DFT results

LuVS4 in C2/c
functional: r²SCAN
density of states within about 0.4 eV of the Fermi level: 0.223 states/eV per atom